With DFT (LDA), we obtain for Bi substituting for Ti in ordered Zr$_{0.5}$Ti$_{0.5}$Se$_2$ (P2/m, monoclinic) (1 in 4) (remark: doubtful: it includes the strain energy of another functional's geometry) a substitution energy of 3.26 eV.
With DFT-r2SCAN, we obtain for B substituting for C (site 2 of 3) in Ti$_4$W$_4$C$_5$ (R3m, rhombohedral) (1 in 10) a substitution energy of 0.41 eV.
Calculations on Ag substituting for In (site 2 of 3) in ordered CuIn$_{1.5}$Ga$_{0.5}$ (P$\bar{4}$m2, tetragonal) (1 in 12) with r2SCAN+SOC (remark: doubtful) yield a substitution energy of 0.30 eV.
Calculations on P substituting for Se (site 2 of 2) in Cu2Al2Se3Te (C2) (1 in 12) with DFT-HSE06 yield a substitution energy of 1.80 eV.
Calculations on W substituting for Zr in ScHfZr2N (P2/m) (1 in 12) with DFT-r2SCAN yield a substitution energy of 1.68 eV.
With SOGGA11, we obtain for Zr substituting for Ca in CaAg$_2$In$_2$ (Fmmm, orthorhombic) (1 in 6) (remark: doubtful: it includes the strain energy of another functional's geometry) a substitution energy of 1.67 eV.
Calculations on Co substituting for Li in K$_2$LiSb (Cmcm, orthorhombic) (1 in 8) with DFT-HSE06 yield a substitution energy of 0.64 eV.
With DFT-HSE06, we obtain for Hg substituting for Zn (14-fold site) in Cu4Zn8Sn (C2/m) (1 in 16) a substitution energy of 0.24 eV.
With r2SCAN+rVV10+SOC, we obtain for Y substituting for Zr in ordered Hf$_{0.5}$Zr$_{0.5}$NiGe$_2$ (P4mm, tetragonal) (1 in 4) a substitution energy of 0.09 eV.
With DFT-PBEsol, we obtain for Co substituting for Au (site 4 of 4) in Au$_9$CuIn$_2$ (P4/mmm, tetragonal) (1 in 18) a substitution energy of 0.79 eV.
Calculations on Cl substituting for Te in ordered Cd$_{0.75}$Zn$_{0.25}$S$_{0.75}$Te$_{0.25}$ (R3m, rhombohedral) (1 in 4) with vdW-DF-C09 (remark: doubtful: it includes the strain energy of another functional's geometry) yield a substitution energy of -0.70 eV.
Calculations on C substituting for N in HfN (P63/mmc) (1 in 24) with DFT-r2SCAN (remark: doubtful) yield a substitution energy of 1.69 eV.
With DFT-HSE06, we obtain for S substituting for C (site 1 of 2) in 4H-SiC (P6$_3$mc, hexagonal) (1 in 16) (remark: doubtful: it includes the strain energy of another functional's geometry) a substitution energy of 2.96 eV.
Calculations on Pt substituting for Au in Ca$_4$AuGa$_3$ (Pmm2, orthorhombic) (1 in 4) with DFT-HSE06 yield a substitution energy of -0.74 eV.
Calculations on Bi substituting for Ca (site 3 of 3) in CaGeO$_3$ wollastonite (1 in 6) with r2SCAN+rVV10 (remark: doubtful: it includes the strain energy of another functional's geometry) yield a substitution energy of 6.85 eV.
With DFT-r2SCAN, we obtain for I substituting for Te (next to 3 Pb and 3 Sn) in Pb$_3$SnTe$_4$ (R$\bar{3}$m, rhombohedral) (1 in 16) a substitution energy of 0.40 eV.